SrLaNi4As2P2 [P4/mmm]
functional: r2SCAN meta-GGA
formation energy: -0.9 eV per atom

CaBiI [P4/nmm]
functional: r2SCAN+rVV10
formation energy: -1.2 eV per atom

Ca2GaGeN2 [P4mm]
functional: r2SCAN+rVV10
formation energy: -0.9 eV per atom

InTaS2 [P6_3/mmc]
functional: r2SCAN+rVV10
formation energy: -1.0 eV per atom